{"compound": "Mn2Fe5Co3", "space_group": "P2/m", "method": "rev-vdW-DF2", "remark": "doubtful", "N(E) within ~0.2 eV of EF [states/eV per atom]": 1.438, "spin polarization near the Fermi level [%]": 9.10, "highest spin moment of any atom [μB]": 1.789}
{"compound": "ZrTa4Mo", "space_group": "Amm2", "method": "DFT (PBEsol)", "N(E) within ~0.2 eV of EF [states/eV per atom]": 1.318}
{"compound": "NbCo4B2", "space_group": "Cmmm", "system": "spins ferromagnetic", "method": "DFT (r2SCAN)", "N(E) within ~0.2 eV of EF [states/eV per atom]": 0.583, "spin polarization near the Fermi level [%]": -26.08, "highest spin moment of any atom [μB]": 1.453}
{"compound": "NiS2", "space_group": "P63mc", "system": "-1.2% uniaxial strain parallel to [11-20]", "method": "DFT (LDA)", "N(E) within ~0.2 eV of EF [states/eV per atom]": 0.372}
{"compound": "ZrTaSTe3", "space_group": "P3m1", "system": "+1.5% biaxial strain in the (0001) plane", "method": "r2SCAN+rVV10", "N(E) within ~0.2 eV of EF [states/eV per atom]": 0.615}
{"compound": "HfS2", "space_group": "P-3m1", "system": "at the lattice parameters of PtS2", "method": "rev-vdW-DF2", "N(E) within ~0.2 eV of EF [states/eV per atom]": 0.082, "Voigt–Reuss–Hill shear modulus [GPa]": 58.55, "Young's modulus (Voigt–Reuss–Hill average) [GPa]": 151.7, "C11 [GPa]": 192.1, "C12 [GPa]": 59.75, "C13 [GPa]": 102.7}
{"compound": "LaSb", "space_group": "Pm-3m", "system": "at the lattice parameters of LaAs", "method": "MS0", "N(E) within ~0.2 eV of EF [states/eV per atom]": 0.802, "average Fermi velocity [10⁵ m/s]": 4.071}
{"compound": "URuSb2", "space_group": "P4/nmm", "method": "hybrid DFT (HSE06)", "N(E) within ~0.2 eV of EF [states/eV per atom]": 0.438, "spin polarization near the Fermi level [%]": 15.78, "highest spin moment of any atom [μB]": 2.144}
{"compound": "NbPtSe2Te2", "space_group": "P-3m1", "method": "rVV10", "N(E) within ~0.2 eV of EF [states/eV per atom]": 0.487, "Voigt–Reuss–Hill shear modulus [GPa]": 24.79, "Young's modulus (Voigt–Reuss–Hill average) [GPa]": 62.25, "C11 [GPa]": 119.9, "C12 [GPa]": 35.73, "C13 [GPa]": 25.14}
{"compound": "Ag9Cu", "space_group": "C2/m", "system": "+1% uniaxial strain parallel to [001]", "method": "optB88-vdW", "N(E) within ~0.2 eV of EF [states/eV per atom]": 0.242}
{"compound": "NbZr2C2", "space_group": "Immm", "method": "DFT (r2SCAN)", "N(E) within ~0.2 eV of EF [states/eV per atom]": 0.462, "Voigt–Reuss–Hill shear modulus [GPa]": 100.4, "Young's modulus (Voigt–Reuss–Hill average) [GPa]": 254.6, "VRH Poisson's ratio": 0.268, "longitudinal sound speed in the polycrystalline material [km s⁻¹]": 6.850, "speed of sound (shear waves, polycrystal) [km s⁻¹]": 3.858}
{"compound": "Hf2Zr2Al3", "space_group": "P6/mmm", "system": "+2% biaxial strain in (0001), no Poisson relaxation", "method": "LAK", "N(E) within ~0.2 eV of EF [states/eV per atom]": 0.402}
{"compound": "Sc2Cu2Ga", "space_group": "P4/mbm", "system": "uniaxially strained by +2.4% along [110], zero transverse strain", "method": "DFT (r2SCAN)", "remark": "doubtful", "N(E) within ~0.2 eV of EF [states/eV per atom]": 0.683, "strain energy [meV per atom]": 4.477}
{"compound": "MnFeIr2Co2Pb2", "space_group": "P-4m2", "method": "BEEF-vdW", "remark": "doubtful: the average over energy may be far from the value at the Fermi level itself, and can even change the other way", "N(E) within ~0.2 eV of EF [states/eV per atom]": 0.551, "spin polarization near the Fermi level [%]": -22.52}
{"compound": "GaAl4N2Sb3", "space_group": "R3m", "method": "mBEEF", "N(E) within ~0.2 eV of EF [states/eV per atom]": 0.158}
{"compound": "MnOsSi2", "space_group": "P21", "method": "mTASK", "N(E) within ~0.2 eV of EF [states/eV per atom]": 0.167, "spin polarization near the Fermi level [%]": -78.00, "highest spin moment of any atom [μB]": 3.161}